Within rev-vdW-DF2//r2SCAN+rVV10, the reaction Ga-O-H* + InMe3 → Ga-O-InMe2* + CH4 (next cycle's ligand exchange; following O-H* + GaMe3 → O-GaMe2* + CH4 and then O-GaMe2* + H2O → O-GaMe(OH)* + CH4 and then O-GaMe(OH)* + H2O → O-Ga(OH)2* + CH4; the grafted Ga is bonded to one O and one OH of the surface) on hydroxylated α-cristobalite SiO2(101) (single silanols, 4.9 OH/nm²) (periodic cell with a 1.63 nm² cross section) (remark: not checked against measurements; the reference surface relaxed to a lower form; the starting fragment isn't quite the equation's) is found to have an E(pre-reaction complex) − E(surface) − E(gas-phase reactant) of -0.86 eV, a reaction energy from separated reactants to separated products of -1.72 eV, a reaction energy ΔEr before product desorption, referenced to the separated reactants of -1.69 eV and a desorption energy of the gas-phase product of -0.03 eV.